Computed values

When Ni₂TiNa₂S₄ (space group C2/m, no. 12) is calculated with SevenNet-0 (machine-learned potential), the lowest optical-branch frequency at the BZ center (negative for an imaginary mode) is 68.11 cm^-1.
We ran DFT-PBEsol on CuLiNaF₆ (space group P312, no. 149) and found that its lowest optical-branch frequency at the BZ center (negative for an imaginary mode) is 71.15 cm^-1.
We ran DFT-PBEsol on Pb₅STe₄ (space group R3̄m, no. 166) and found that its lowest optical-branch frequency at the BZ center (negative for an imaginary mode) is 30.49 cm^-1.
When NbIr4Al5 (space group P4/mmm) is calculated with PET-OMat-S (machine-learned potential), the lowest optical-branch frequency at the BZ center (negative for an imaginary mode) is 58.62 cm^-1.
We ran MACE-MPA-0 (machine-learned potential) on Ga₄ZnMg₃ (space group Immm, no. 71) and found that its lowest optical-branch frequency at the BZ center (negative for an imaginary mode) is 29.48 cm^-1.
We ran DFT-PBEsol on SnPb₄Se₂Te₃ (space group Imm2, no. 44) and found that its lowest optical-branch frequency at the BZ center (negative for an imaginary mode) is -64.82 cm^-1.
We ran PET-OMat-S (machine-learned potential) on AlCu₂Co (space group C2/m, no. 12) and found that its lowest optical-branch frequency at the BZ center (negative for an imaginary mode) is 85.72 cm^-1.
When LaCoGeN (space group P4/nmm) is calculated with DFT-PBEsol, the lowest optical-branch frequency at the BZ center (negative for an imaginary mode) is 101.5 cm^-1.
We ran PET-OMat-S (machine-learned potential) on In₂Co₃O₈ (space group C2/m, no. 12) and found that its lowest optical-branch frequency at the BZ center (negative for an imaginary mode) is -104.6 cm^-1.
We ran PET-OMat-S+D3(BJ) (machine-learned potential) on In₅AsSb₄ (space group Imm2, no. 44) and found that its lowest optical-branch frequency at the BZ center (negative for an imaginary mode) is 26.74 cm^-1.
When VTiHf₂N₄ (space group R3̄m, no. 166) is calculated with DFT-PBEsol, the lowest optical-branch frequency at the BZ center (negative for an imaginary mode) is 92.80 cm^-1.
We ran DFT-PBEsol on Ni₇W₆ (space group R3̄m, no. 166) and found that its lowest optical-branch frequency at the BZ center (negative for an imaginary mode) is 81.54 cm^-1.
When IrRaNaH₆ (space group F4̄3m, no. 216) is calculated with DFT-PBEsol, the lowest optical-branch frequency at the BZ center (negative for an imaginary mode) is 89.76 cm^-1.
We ran EAM (force field) on Ni₇Fe₅ (space group C2/m, no. 12) and found that its lowest optical-branch frequency at the BZ center (negative for an imaginary mode) is 138.7 cm^-1.
We ran PET-OMat-S (machine-learned potential) on V5Cr (space group Cmmm) and found that its lowest optical-branch frequency at the BZ center (negative for an imaginary mode) is 155.4 cm^-1.
When Al₃Ga₂PdMg₃ (space group P6̄2m, no. 189) is calculated with DFT-PBEsol, the lowest optical-branch frequency at the BZ center (negative for an imaginary mode) is 110.7 cm^-1.
When Al₅PAsSb₃ (space group Imm2, no. 44) is calculated with DFT-PBEsol, the lowest optical-branch frequency at the BZ center (negative for an imaginary mode) is 52.04 cm^-1.
When V3CrAl2C2 (space group P3m1) is calculated with DFT-PBEsol, the lowest optical-branch frequency at the BZ center (negative for an imaginary mode) is 109.6 cm^-1.
When CuFeO₃ (space group R3̄, no. 148) is calculated with DFT-PBEsol (remark: not the ground state), the lowest optical-branch frequency at the BZ center (negative for an imaginary mode) is 135.2 cm^-1.
When Zn₃MgSe₃Te (space group R3m, no. 160) is calculated with DFT-PBEsol, the lowest optical-branch frequency at the BZ center (negative for an imaginary mode) is 32.42 cm^-1.
When PdRh₂Ti₃ (space group P4/mmm, no. 123) is calculated with DFT-PBEsol, the lowest optical-branch frequency at the BZ center (negative for an imaginary mode) is 76.10 cm^-1.
When CaAu2AgAl2 (space group P-3m1) is calculated with MACE-MPA-0 (machine-learned potential), the lowest optical-branch frequency at the BZ center (negative for an imaginary mode) is 61.68 cm^-1.
We ran EAM (force field) on AuPt₂Fe (space group R3̄m, no. 166) and found that its lowest optical-branch frequency at the BZ center (negative for an imaginary mode) is 43.89 cm^-1.
When AlCu₂Ca (space group R3m, no. 160) is calculated with SevenNet-0 (machine-learned potential), the lowest optical-branch frequency at the BZ center (negative for an imaginary mode) is 59.09 cm^-1.